Calculations on the oxidative reaction of the HO₂⁻ ion with the Ge–Ge linkage of Ge(OH)₂F–GeH₃ (a molecular model of germanium) in aqueous medium (3 further explicit waters, etchant at 1 mol/L, multistep oxidation) with ωB97M-V/SMD//B3LYP-D4 (remark: this method missed its lab check; probably too high, as this functional overestimates saddles with a long O-O bond; ωB97M-V's barriers for Ge and SiGe are far above those from measured etch rates) yield an electronic part (gas phase) of the Gibbs activation barrier at 25 °C of 96.8 kJ mol⁻¹, a continuum solvation contribution to the Gibbs energy of activation at 25 °C of -4.7 kJ mol⁻¹, a zero-point component ΔE_ZPE of the Gibbs activation energy at 25 °C of -7.9 kJ mol⁻¹, a thermal correction to ΔH‡ at 25 °C (ZPE not included) of 0.8 kJ mol⁻¹ and an entropic barrier −TΔS‡ at 25 °C of -2.6 kJ mol⁻¹.
With ωB97M-V/SMD//B3LYP-D4, we obtain for Si–O bond cleavage in Si(OSiH₃)(OH)₂-OSiH₃ (a cluster model of SiO₂) by H₃PO₄ in aqueous solution (4 further explicit waters, etchant at 1 mol/L, associative path) (remark: this method missed its lab check) an electronic part (gas phase) of the Gibbs activation barrier at 25 °C of 7.6 kJ mol⁻¹, a continuum solvation contribution to the Gibbs energy of activation at 25 °C of -17.5 kJ mol⁻¹, a zero-point component ΔE_ZPE of the Gibbs activation energy at 25 °C of 14.9 kJ mol⁻¹, a thermal correction to ΔH‡ at 25 °C (ZPE not included) of -2.7 kJ mol⁻¹ and an entropic barrier −TΔS‡ at 25 °C of 65.4 kJ mol⁻¹.
With ωB97M-V/SMD//B3LYP-D4, we obtain for H₃O⁺-assisted hydrolysis of Si(OSiH₃)F₂–OSiH₃ (a cluster mimicking SiO₂) at the Si–O bond in water (4 further explicit waters, etchant at 1 mol/L, associative path) (remark: this method missed its lab check; probably too high, as the hydronium must stay beside the bond) an electronic part (gas phase) of the Gibbs activation barrier at 25 °C of 88.6 kJ mol⁻¹, a continuum solvation contribution to the Gibbs energy of activation at 25 °C of -80.3 kJ mol⁻¹, a zero-point component ΔE_ZPE of the Gibbs activation energy at 25 °C of -2.7 kJ mol⁻¹, a thermal correction to ΔH‡ at 25 °C (ZPE not included) of -3.5 kJ mol⁻¹ and an entropic barrier −TΔS‡ at 25 °C of 63.1 kJ mol⁻¹.
Calculations on the aqueous cleavage of the Si-O bond of Si(OH)2F-OSiH3 (a cluster model of SiO2) by F⁻ (4 further explicit waters, etchant at 1 mol/L, associative path) with ωB97M-V/SMD//B3LYP-D4 (remark: this method missed its lab check) yield an electronic part (gas phase) of the Gibbs activation barrier at 25 °C of 76.2 kJ mol⁻¹, a continuum solvation contribution to the Gibbs energy of activation at 25 °C of -6.2 kJ mol⁻¹, a zero-point component ΔE_ZPE of the Gibbs activation energy at 25 °C of -8.7 kJ mol⁻¹, a thermal correction to ΔH‡ at 25 °C (ZPE not included) of -1.3 kJ mol⁻¹ and an entropic barrier −TΔS‡ at 25 °C of 2.1 kJ mol⁻¹.
With ωB97M-V/SMD//B3LYP-D4, we obtain for the Si–O bond-breaking reaction of the HF₂⁻ anion with the aluminum silicate cluster SiF₃-OAl(OH)₂(H₂O) in water (3 further explicit waters, etchant at 1 mol/L, associative path) (remark: this method missed its lab check; another path, with a much lower barrier, may be taken instead; the metal has fewer neighbors than in many solids, so may react far more easily than its film; the metal may hold too few waters; forms with a further bridge, which can be much lower, were left out) an electronic part (gas phase) of the Gibbs activation barrier at 25 °C of -11.9 kJ mol⁻¹, a continuum solvation contribution to the Gibbs energy of activation at 25 °C of 65.5 kJ mol⁻¹, a zero-point component ΔE_ZPE of the Gibbs activation energy at 25 °C of -5.0 kJ mol⁻¹, a thermal correction to ΔH‡ at 25 °C (ZPE not included) of 1.9 kJ mol⁻¹ and an entropic barrier −TΔS‡ at 25 °C of -5.6 kJ mol⁻¹.
With ωB97M-V/SMD//B3LYP-D4, we obtain for the attack of aqueous OH⁻ on the SiGe cluster model Si(OH)₃-Si(SiH₃)₂GeH₃ with cleavage of the Si–Si bond (3 further explicit waters, etchant at 1 mol/L, associative path) (remark: this method missed its lab check) an electronic part (gas phase) of the Gibbs activation barrier at 25 °C of 57.5 kJ mol⁻¹, a continuum solvation contribution to the Gibbs energy of activation at 25 °C of -1.3 kJ mol⁻¹, a zero-point component ΔE_ZPE of the Gibbs activation energy at 25 °C of -3.0 kJ mol⁻¹, a thermal correction to ΔH‡ at 25 °C (ZPE not included) of -1.6 kJ mol⁻¹ and an entropic barrier −TΔS‡ at 25 °C of 3.0 kJ mol⁻¹.
With ωB97M-V/SMD//B3LYP-D4, we obtain for Si–N bond cleavage in Si(NHSiH₃)(OH)₂-NHSiH₃ (a silicon nitride cluster model) by OH⁻ with N(CH₃)₄⁺ in aqueous solution (3 further explicit waters, etchant at 1 mol/L, its parts already together, associative path) (remark: this method missed its lab check; ωB97M-V's Si-N barriers are far below those from measured etch rates) an electronic part (gas phase) of the Gibbs activation barrier at 25 °C of 34.2 kJ mol⁻¹, a continuum solvation contribution to the Gibbs energy of activation at 25 °C of 15.3 kJ mol⁻¹, a zero-point component ΔE_ZPE of the Gibbs activation energy at 25 °C of -1.1 kJ mol⁻¹, a thermal correction to ΔH‡ at 25 °C (ZPE not included) of -7.6 kJ mol⁻¹ and an entropic barrier −TΔS‡ at 25 °C of 17.7 kJ mol⁻¹.
Calculations on Si-Si bond cleavage in Si(SiH₃)F₂-SiH₃ (a cluster model of silicon) by HF₂⁻ in aqueous solution (2 further explicit waters, etchant at 1 mol/L, associative path) with ωB97M-V/SMD//B3LYP-D4 (remark: this method missed its lab check) yield an electronic part (gas phase) of the Gibbs activation barrier at 25 °C of 73.7 kJ mol⁻¹, a continuum solvation contribution to the Gibbs energy of activation at 25 °C of -11.6 kJ mol⁻¹, a zero-point component ΔE_ZPE of the Gibbs activation energy at 25 °C of -5.6 kJ mol⁻¹, a thermal correction to ΔH‡ at 25 °C (ZPE not included) of -0.6 kJ mol⁻¹ and an entropic barrier −TΔS‡ at 25 °C of 2.9 kJ mol⁻¹.
Calculations on the aqueous cleavage of the In-O bond of In(OH)F(H2O)-OIn(OH)2(H2O) (a cluster model of In2O3) by H2O2 (keeping its O-O bond) (3 further explicit waters, etchant at 1 mol/L, a path on which the metal first binds the new group) with ωB97M-V/SMD//B3LYP-D4 (remark: this method missed its lab check; the metal has fewer neighbors than in many solids, so may react far more easily than its film; the metal may hold too few waters; ωB97M-V's barriers on metals are below measured ones; forms with a further bridge, which can be much lower, were left out) yield an electronic part (gas phase) of the Gibbs activation barrier at 25 °C of 21.2 kJ mol⁻¹, a continuum solvation contribution to the Gibbs energy of activation at 25 °C of 25.5 kJ mol⁻¹, a zero-point component ΔE_ZPE of the Gibbs activation energy at 25 °C of -2.8 kJ mol⁻¹, a thermal correction to ΔH‡ at 25 °C (ZPE not included) of -4.1 kJ mol⁻¹ and an entropic barrier −TΔS‡ at 25 °C of 8.6 kJ mol⁻¹.
With ωB97M-V/SMD//B3LYP-D4, we obtain for HCl-induced Hf–N bond rupture in the oxidized hafnium nitride surface model HfF₃-NH₂ under aqueous conditions (3 further explicit waters, etchant at 1 mol/L, its parts already together, a path on which the metal first binds the new group) (remark: this method missed its lab check; the metal has fewer neighbors than in many solids, so may react far more easily than its film; the metal may hold too few waters; ωB97M-V's barriers on metals are below measured ones) an electronic part (gas phase) of the Gibbs activation barrier at 25 °C of 63.1 kJ mol⁻¹, a continuum solvation contribution to the Gibbs energy of activation at 25 °C of -25.1 kJ mol⁻¹, a zero-point component ΔE_ZPE of the Gibbs activation energy at 25 °C of -0.2 kJ mol⁻¹, a thermal correction to ΔH‡ at 25 °C (ZPE not included) of -1.6 kJ mol⁻¹ and an entropic barrier −TΔS‡ at 25 °C of 4.9 kJ mol⁻¹.
Calculations on Si-C scission in Si(OH)F₂-CH₂SiH₃ by 2HF in water (SiC or SiCO cluster model) (3 further explicit waters, etchant at 1 mol/L, its parts already together, associative path) with ωB97M-V/SMD//B3LYP-D4 (remark: this method missed its lab check; B3LYP-D4 and ωB97M-V disagree, so the saddle may be misplaced) yield an electronic part (gas phase) of the Gibbs activation barrier at 25 °C of 96.0 kJ mol⁻¹, a continuum solvation contribution to the Gibbs energy of activation at 25 °C of -25.4 kJ mol⁻¹, a zero-point component ΔE_ZPE of the Gibbs activation energy at 25 °C of 6.7 kJ mol⁻¹, a thermal correction to ΔH‡ at 25 °C (ZPE not included) of 0.3 kJ mol⁻¹ and an entropic barrier −TΔS‡ at 25 °C of 55.2 kJ mol⁻¹.
With ωB97M-V/SMD//B3LYP-D4, we obtain for Ge–O bond cleavage in Ge(OH)₃-OGe(OH)₃ (a cluster model of GeO₂) by F⁻ in aqueous solution (no further explicit waters, etchant at 1 mol/L, associative path) (remark: this method missed its lab check; the vibrations don't confirm a saddle; with so few waters the barrier may be far off) an electronic part (gas phase) of the Gibbs activation barrier at 25 °C of 59.4 kJ mol⁻¹, a continuum solvation contribution to the Gibbs energy of activation at 25 °C of 8.5 kJ mol⁻¹, a zero-point component ΔE_ZPE of the Gibbs activation energy at 25 °C of -3.8 kJ mol⁻¹, a thermal correction to ΔH‡ at 25 °C (ZPE not included) of -1.1 kJ mol⁻¹ and an entropic barrier −TΔS‡ at 25 °C of -0.2 kJ mol⁻¹.
With ωB97M-V/SMD//B3LYP-D4, we obtain for the aqueous cleavage of the Si-Ge bond of SiH(OH)2-GeH3 (a cluster model of SiGe) by water (helped by H3PO4) (3 further explicit waters, etchant at 1 mol/L, associative path) (remark: this method missed its lab check; ωB97M-V's barriers for Ge and SiGe are far above those from measured etch rates) an electronic part (gas phase) of the Gibbs activation barrier at 25 °C of 2.6 kJ mol⁻¹, a continuum solvation contribution to the Gibbs energy of activation at 25 °C of 24.7 kJ mol⁻¹, a zero-point component ΔE_ZPE of the Gibbs activation energy at 25 °C of 3.7 kJ mol⁻¹, a thermal correction to ΔH‡ at 25 °C (ZPE not included) of -3.1 kJ mol⁻¹ and an entropic barrier −TΔS‡ at 25 °C of 59.4 kJ mol⁻¹.
Calculations on the aqueous oxidation of the Ge-Si bond of Ge(OH)2-Si on an edge of a ten-atom cage cut from silicon and capped with H, as on a (100) face, with Si elsewhere (a cluster model of SiGe) by H2O2 (3 further explicit waters, etchant at 1 mol/L, multistep oxidation) with ωB97M-V/SMD//B3LYP-D4 (remark: this method missed its lab check; ωB97M-V's barriers for Ge and SiGe are far above those from measured etch rates) yield an electronic part (gas phase) of the Gibbs activation barrier at 25 °C of -48.4 kJ mol⁻¹, a continuum solvation contribution to the Gibbs energy of activation at 25 °C of 77.4 kJ mol⁻¹, a zero-point component ΔE_ZPE of the Gibbs activation energy at 25 °C of 0.4 kJ mol⁻¹, a thermal correction to ΔH‡ at 25 °C (ZPE not included) of 0.2 kJ mol⁻¹ and an entropic barrier −TΔS‡ at 25 °C of 55.0 kJ mol⁻¹.
With ωB97M-V/SMD//B3LYP-D4, we obtain for the rupture of the Si–F bond on acid (H₃O⁺) hydrolysis of Si(OH)₃-F in water (no further explicit waters, etchant at 1 mol/L, associative path) (remark: this method missed its lab check; with so few waters the barrier may be far off) an electronic part (gas phase) of the Gibbs activation barrier at 25 °C of -19.8 kJ mol⁻¹, a continuum solvation contribution to the Gibbs energy of activation at 25 °C of 126.6 kJ mol⁻¹, a zero-point component ΔE_ZPE of the Gibbs activation energy at 25 °C of -4.2 kJ mol⁻¹, a thermal correction to ΔH‡ at 25 °C (ZPE not included) of -2.6 kJ mol⁻¹ and an entropic barrier −TΔS‡ at 25 °C of 40.1 kJ mol⁻¹.
Calculations on the Sn(OH)₃-OGa(OH)₂(H₂O) cluster (model of an In-, Ga-, Zn- or Sn-based oxide such as IGZO or ITO) undergoing Sn-O bond cleavage by HCl in aqueous solution (3 further explicit waters, etchant at 1 mol/L, its parts already together, a path on which the metal first binds the new group) with ωB97M-V/SMD//B3LYP-D4 (remark: this method missed its lab check; the metal has fewer neighbors than in many solids, so may react far more easily than its film; the metal may hold too few waters; ωB97M-V's barriers on metals are below measured ones; forms with a further bridge, which can be much lower, were left out) yield an electronic part (gas phase) of the Gibbs activation barrier at 25 °C of 40.2 kJ mol⁻¹, a continuum solvation contribution to the Gibbs energy of activation at 25 °C of 10.8 kJ mol⁻¹, a zero-point component ΔE_ZPE of the Gibbs activation energy at 25 °C of 0.3 kJ mol⁻¹, a thermal correction to ΔH‡ at 25 °C (ZPE not included) of -2.4 kJ mol⁻¹ and an entropic barrier −TΔS‡ at 25 °C of 4.3 kJ mol⁻¹.